{"compound": "product complex of the gas-phase ligand exchange WO2Cl2 + Al(N(CH3)2)3 → WO2(N(CH3)2)Cl + Al(N(CH3)2)2Cl", "system": "singlet spin state", "method": "ωB97M-V//ωB97X-D3(BJ)", "remark": "not checked against measurements", "enthalpy minus the summed enthalpies of the isolated reactants, all at 298 K [kJ mol⁻¹]": -250.7}
{"compound": "GaSb", "space_group": "F-43m", "system": "antimony recoil atom, T = 0 K, 144 atoms, CN = 4 (Ga), initial velocity along [1 0.08 0.09], 55° off the PKA→bonded neighbor vector, impact parameter b = 1.6 Å to Ga 4.8 Å ahead", "method": "r2SCAN molecular dynamics", "remark": "not checked against measurements; the atoms were still rearranging at a trajectory's end; from the kinematics of one head-on collision with a free atom", "threshold Xe ion energy for any lasting displacement damage [eV]": 12.5, "threshold electron energy for any lasting knock-on damage [keV]": 474}
{"compound": "zinc-blende GaAs", "space_group": "F-43m", "system": "tantalum replacing gallium, charge +2, atom: As with 1 Ta at 2.47 Å and 3 Ga at 2.53 Å, 2.5 Å from the defect", "method": "HSE06 ΔSCF on r2SCAN geometries", "remark": "such values missed their lab check; one k-point can split like atoms by about 0.3 eV", "As 3d core-electron binding energy shift (ΔCEBE) relative to the pristine lattice [eV]": 0.56}
{"compound": "Al_5 cluster on monolayer MoTe2", "system": "lowest-energy structure found, unreacted with the surface", "method": "DFT-PBEsol", "remark": "the same calculation in r2SCAN+rVV10 missed its lab check; the program warned about an electronic state", "energy per atom to break the cluster up completely into isolated adatoms on the surface [eV]": 0.79, "energy to remove one atom from the cluster as an isolated adatom [eV]": 1.07, "ΔE per atom relative to bulk metal [eV]": 1.45, "binding energy per atom relative to free atoms (positive = bound) [eV]": 2.36, "energy required to break up into separate 3- and 2-atom clusters on the surface [eV]": 2.17}
{"compound": "GaN:Be,Si (4.17 and 4.17 cat%, respectively), layered hexagonal structure with the layers fixed flat", "system": "no applied stress, one SQS realization with cell contents Ga44Be2Si2N48", "method": "r2SCAN+rVV10", "remark": "not checked against measurements", "energy relative to the wurtzite phase [meV per formula unit]": 484.4}
{"compound": "Hf", "space_group": "P6_3/mmc", "system": "fluorine diffusing interstitially, near-isotropic diffusion, value for the slowest direction", "method": "RPBE + harmonic transition-state theory on rescaled r2SCAN geometries and vibrations", "remark": "not checked against measurements", "log10 diffusivity (m²/s, T = 100 °C)": -22.9, "log10 diffusivity (m²/s, T = 400 °C)": -15.6, "log10 diffusivity (m²/s, T = 800 °C)": -12.2, "apparent activation energy of the diffusion coefficient at 400 °C [eV]": 1.21, "log₁₀ of the diffusivity prefactor in m²/s at 400 °C": -6.5}
{"compound": "the gas-phase oxidative addition RuCl2(CO)2 + N2H4 → Ru(NH2)2Cl2(CO)2", "method": "ωB97M-V//ωB97X-D3(BJ)", "remark": "this method missed its lab check on transition metals' reaction enthalpies", "molar reaction enthalpy ΔrH at T = 298 K [kJ mol⁻¹]": -73.1, "Gibbs free energy of reaction at 100 °C and 1 bar [kJ mol⁻¹]": -9.2, "Gibbs free energy of reaction at 200 °C and 1 bar [kJ mol⁻¹]": 7.2, "Gibbs free energy of reaction at 300 °C and 1 bar [kJ mol⁻¹]": 23.2, "Gibbs free energy of reaction at 400 °C and 1 bar [kJ mol⁻¹]": 38.7}
{"compound": "CH3OH* decomposition to CH2OH* and H* on the (111) face of iridium carrying 1.9 acetylacetonate groups per square nanometer", "system": "1.61 nm² cell, acac: acetylacetonate", "method": "r2SCAN+rVV10//rev-vdW-DF2", "remark": "not checked against measurements", "energy of reaction with all species adsorbed separately [eV]": -0.16}
{"compound": "CH3CHCHN(CH3)CH3 adsorbed on the (010) surface of NiSi with mixed Ni/Si termination (lattice parameters b < a < c)", "method": "rev-vdW-DF2", "remark": "this method missed its lab check on binding energies", "harmonic free energy of adsorption at 10 Pa and 200 °C [eV]": -0.41, "harmonic free energy of adsorption at 10 Pa and 300 °C [eV]": -0.10, "harmonic free energy of adsorption at 10 Pa and 400 °C [eV]": 0.22}
{"compound": "the aqueous oxidation of the Ge-Ge bond of Ge(GeH3)2(OH)-GeH3 (a cluster model of germanium) by H2O2 with HCl", "system": "3 further explicit waters, etchant at 1 mol/L, its parts already together, one-step oxidation", "method": "ωB97M-V/SMD//B3LYP-D4", "remark": "this method missed its lab check; ωB97M-V's barriers for Ge and SiGe are far above those from measured etch rates", "gas-phase electronic contribution to ΔG‡ at 25 °C [kJ mol⁻¹]": 40.2, "solvation part of ΔG_act (continuum model, T = 25 °C) [kJ mol⁻¹]": 28.0, "ZPE correction to the activation free energy at 25 °C [kJ mol⁻¹]": 1.7, "thermal enthalpy term in the activation free energy at 25 °C [kJ mol⁻¹]": -0.6, "contribution of the entropy of activation to ΔG‡ at 25 °C (−TΔS‡) [kJ mol⁻¹]": 58.9}
{"compound": "bare a-InGaZnO4 surface", "system": "C atom (bonded to 3 H and Si; C-Si 1.85 Å) of intact adsorbed SiMe3(NHSiMe3), at a coverage of 0.86/nm²", "method": "HSE06 ΔSCF on r2SCAN+rVV10 geometries", "remark": "not checked against measurements; one small patch, and a learned potential made the glass; a bond of the surface opens", "core-level C 1s binding-energy shift (relative to C bonded to 3 H and Si in gaseous SiMe3(NHSiMe3)) [eV]": -0.25}
{"compound": "diamond(100)-(2×1), with one H on each dimer atom, after replacing 15.8 H per nm² by Br", "system": "1.01 nm² slab cell", "method": "r2SCAN+rVV10", "remark": "a rebuilt layer, which a real surface needn't reach; this method missed its lab check on level shifts", "change in vacuum level on surface modification, aligned to the potential in the slab interior [eV]": 2.16}
{"compound": "Si0.5Ge0.5(100), with OH on each dimer's Si and H on its Ge, on alternate sides of the row", "system": "band of the torsion of CH3 bonded to N (mixed with the skeletal bend at Hf bonded to three N and O; 2 modes per cell) at the reacting site after the step O-H* + Hf(NMe2)4 → O-Hf(NMe2)3* + HNMe2, 1.2 nm² cell", "method": "r2SCAN+rVV10", "remark": "not checked against measurements; one random arrangement of the alloy; the product may have lower forms", "per-cell infrared absorption intensity for light polarized normal to the surface [km/mol]": 1.4}
{"compound": "amorphous indium gallium zinc oxide with an atomic ratio of In:Ga:Zn = 4:1:1", "system": "H atom (of a hydroxyl; nearest O at 0.987 and 1.89 Å; its O has Zn at 2.12 Å (which has 5 O), In at 2.18 Å (5 O), In at 2.34 Å (6 O)) at interstitial H (charge +1; as a hydroxyl; nearest metals In at 2.5 Å, Zn at 2.5 Å, In at 2.6 Å, In at 2.8 Å and In at 3.0 Å)", "method": "LAK on r2SCAN geometries", "remark": "such values missed their lab check, which had only other elements; a learned potential made the glass", "²H NMR quadrupolar coupling parameter C_Q [MHz]": 0.232, "EFG asymmetry parameter η": 0.06}
{"compound": "OC(O)CHCO adsorbed on the Rh(100) surface", "method": "rev-vdW-DF2", "Bader charge on the adsorbate (net) [e]": -1.20, "adsorption-induced work function change at a coverage of one adsorbate per 1.16 nm² [eV]": -0.03, "highest harmonic wavenumber of the adsorbate [cm-1]": 3081}
{"compound": "interstitial O near the Si(001)/Si4O5N2 interface", "system": "2.7 Å into amorphous Si4O5N2 from interface 1, bonded to 1 N + 1 Si at charge 0 and to 2 Si at charge -2", "method": "TASK", "remark": "one site in one model; one charge is only metastable; not converged with the cell's size; the same calculation in HSE06 missed its lab check", "ε(0/-1) − E_VBM, Si [eV]": -0.23}
{"compound": "a shorted capacitor of polar (Pca21) Hf0.5Zr0.5O2 (001) between RuAl(110) electrodes", "system": "8 cation planes thick, ordered alloy, CsCl-type RuAl strained to fit the film, abrupt single-domain model, polarization counted from cubic fluorite, with 1/2 N added for each outermost cation at its top interface, polarized toward the top interface", "method": "RPBE on r2SCAN+rVV10 geometries", "remark": "not checked against measurements", "top-contact Schottky barrier for electrons minus that of the stoichiometric contact [eV]": -0.27}
{"compound": "InF3(01-12)", "system": "reaction In* + en(g) → In(en)* (en = ethylenediamine) at a top In atom (originally bonded to 6 F), 1.17 nm² cell", "method": "rev-vdW-DF2//r2SCAN+rVV10", "remark": "not checked against measurements", "ΔE_rxn for the ligand-uptake step [eV]": -2.43}
{"compound": "c-BN:C (F-43m) with C_B on 3.12% of B sites, 2.7×10²¹ cm⁻³", "system": "ordered neutral dopants, r2SCAN lattice parameters of the pristine host, site symmetry 3m, spin-orbit coupling neglected", "method": "HSE06 on r2SCAN geometries", "remark": "not checked against measurements; the valence band edge is ill-defined", "mean energy of the minority-spin C p level in the conduction band (above the valence band edge) [eV]": 6.27, "bottom of the minority-spin C p level in the conduction band (above the valence band edge) [eV]": 6.20, "top of the minority-spin C p level in the conduction band (above the valence band edge) [eV]": 6.45, "filling of the minority-spin C p level in the conduction band [%]": 0.0, "share on C of the minority-spin C p level in the conduction band [%]": 43}
{"compound": "wurtzite AlN", "space_group": "P6_3mc", "system": "potassium replacing aluminum, charge state -2", "method": "DFT-r2SCAN", "remark": "such values missed their lab check, which had only other elements", "mean Al 2p BE shift vs. defect-free bulk in the initial-state approximation (3 atoms 3.1 Å from the defect centre, lower-valued of 2 groups at this distance) [eV]": -1.17, "mean Al 2p BE shift vs. defect-free bulk in the initial-state approximation (3 atoms 3.1 Å from the defect centre, higher-valued of 2 groups at this distance) [eV]": -0.89, "initial-state Al 2p BE shift vs. the perfect crystal (avg. of 6 atoms, 3.2 Å from defect center) [eV]": -1.18, "initial-state Al 2p BE shift vs. pristine bulk (one atom, 4.6 Å from defect center) [eV]": -0.54}
{"compound": "hydrogenated amorphous carbon (a-C:H) with 36% H (modelled as C96H54)", "system": "reaction C=C + HCl → C(Cl)-CH of one molecule with one C=C bond, at one 1.32 Å bond picked as typical, with the attacked C bonded to 3 C, and the double bond's other C to 3 C at angles of 116° and 126° to the bond", "method": "r2SCAN+rVV10", "remark": "the glass is a bond-switching model", "ZPE correction to the energy of the unreacted molecule next to the bond (relative to the free gas and bare glass) [eV]": 0.04, "ZPE-corrected minus uncorrected reaction energy (both measured from the free gas and the empty glass) [eV]": 0.18}
{"compound": "dissociation of adsorbed Al(CH3)3Cl into adsorbed Al(CH3)3 and Cl on Ni(111)", "method": "harmonic transition-state theory on r2SCAN+rVV10//rev-vdW-DF2", "remark": "the same calculation in rev-vdW-DF2 missed its lab check on barriers; further bonds break past the saddle", "log10 of the reverse rate coefficient in s⁻¹ per surface site at 300 °C, for unit coverages of the reacting species": 10.7}
{"compound": "HCOOH* → HCO* + OH* on (CH3)3CN-precovered Mo(321) (3.0 (CH3)3CN/nm²)", "system": "slab cell with a surface area of 1.67 nm²", "method": "optB88-vdW//rev-vdW-DF2", "remark": "the same calculation in rev-vdW-DF2 missed its lab check on clean surfaces' barriers; the layer has a lower arrangement that the search missed; counts from the reactant's rearranged layer; the top may be too high, as its layer is in a higher form than the reactant's; the search may have missed a lower arrangement of the layer", "reverse reaction barrier with respect to separately adsorbed products [eV]": 2.16}
{"compound": "hydroxylated monoclinic ZrO2(-111) surface (4.5 bridging OH/nm²)", "system": "surface Zr atom (bonded to 6 O, and to N of the adsorbate; 1.6 Å below the adsorbate-free surface's top heavy atom) beside intact adsorbed N2H4, at a coverage of 0.75/nm²", "method": "PBEsol ΔSCF on r2SCAN+rVV10 geometries", "remark": "its lab check passed, but had no case like this; its calibration, in a metal, may not carry over; less sure for a transition metal in a compound", "binding energy Eb of the zirconium 3d5/2 level with respect to the vacuum level of the surface without adsorbates (calibrated to one measured line) [eV]": 185.54}
{"compound": "post-reaction complex of the ligand exchange TaCl5 + GeH4 → TaHCl4 + GeH3Cl in the gas phase", "system": "singlet spin state", "method": "ωB97X-D3(BJ)", "d(Ge–Cl) for the bond formed by the reaction [Å]": 2.20, "Mayer bond order of the Ge–Cl bond formed in the reaction": 0.84}
{"compound": "argutite (GeO2)", "system": "silver replacing germanium, total spin moment of 0 μB in the +1 charge state and 1 μB in the 0 charge state, with a metastable structure in the +1 charge state", "method": "DFT-HSE06", "E(+1/0) - E_VBM [eV]": 0.79, "E_CBM - E(+1/0) [eV]": 2.98}
{"compound": "(0001)-oriented α-Al2O3 with a hydroxylated surface (15.3 bridging OH sites/nm²)", "system": "band of the rock of CH3 bonded to Si (4 modes per cell) at the reacting site after the step O-H* + SiMe2(NMe2)2 → O-SiMe2(NMe2)* + HNMe2, 1.4 nm² per periodic cell", "method": "DFT-PBEsol", "remark": "such values missed their lab check in r2SCAN+rVV10; the product may have lower forms", "intensity-weighted band centre (harmonic) [cm-1]": 769}
{"compound": "rhombohedral perovskite LaAlO3", "system": "magnesium–fluorine complex (Mg_Al–F_O), lowest-energy structure taken separately for each charge", "method": "DFT-HSE06", "remark": "rough, as the host's stress is far from linear; the supercell may bias an open shell's anisotropy; not checked against measurements", "dE_f/dε_∥ ((001) biaxial strain, tension positive, charge state +2, EF = E_VBM) [meV/%]": -259, "dE_f/dε for uniaxial stress ∥ [100] (ε > 0 in tension, q = +2, EF = E_VBM, min. over orientations) [meV/%]": -81, "max. dE_f/dε over orientations (uniaxial stress ∥ [100], tensile ε > 0, q = +2, EF = E_VBM) [meV/%]": -30}
{"compound": "HfO2(-111) (monoclinic, hydroxylated, 2.3 terminal OH nm⁻² + 2.3 bridging OH nm⁻²)", "system": "surface Hf atom (bonded to 6 O, and to O of the adsorbate; 1.8 Å below the adsorbate-free surface's top heavy atom) beside the adsorbed product of the step O-SiH2(NEt2)* + H2O → O-SiH2(OH)* + HNEt2 (earlier: SiH2(NEt2)2 binds at O-H and loses NEt2 as HNEt2), at a coverage of 0.76/nm²", "method": "HSE06 ΔSCF on r2SCAN+rVV10 geometries", "remark": "its lab check passed, but had no case like this; its calibration, in a metal, may not carry over; the product may have lower forms; less sure for a transition metal in a compound", "binding energy Eb of the hafnium 4f7/2 level with respect to the vacuum level of the surface without adsorbates (calibrated to one measured line) [eV]": 21.46}
{"compound": "reaction SiH3N(CH3)2* → N(CH3)2* + SiH3* on Si-terminated tetragonal WSi2(112) precovered with 12.9 O per nm²", "system": "slab cell with a surface area of 1.24 nm²", "method": "RPBE//rev-vdW-DF2", "remark": "the surface itself rearranges; may include a further rebuilding of the surface", "intrinsic activation energy of the surface step, from the adsorbed reactant [eV]": 1.87, "apparent activation energy relative to the gas-phase reactant [eV]": 1.73}
{"compound": "amorphous oxide of Ga and Zn in the atomic ratio 2:1", "system": "Ga atom (neighbours O at 1.80, 1.86, 1.87 and 1.89 Å; nearest metal Ga at 3.02 Å), sample 6, generated by quenching, no defect introduced", "method": "HSE06 ΔSCF on r2SCAN geometries", "remark": "not checked against measurements; a learned potential made the glass", "core-electron binding energy shift ΔCEBE of Ga 2p from the Ga mean in the defect-free film [eV]": 0.09}
{"compound": "clean Ge(001)-2×1", "system": "reaction SiH3Cl(g) → SiH2Cl* + H* (dissociative adsorption; SiH2Cl goes to the Sn atom and H to the Ge atom) at neighbouring atoms of two dimers in one row (bare Ge and bare Sn), 2.56 nm² cell", "method": "r2SCAN+rVV10", "remark": "not checked against measurements", "energy of adsorption before reaction, with negative values for bound states [eV]": -0.39, "reaction energy relative to the separated reactants [eV]": -0.96}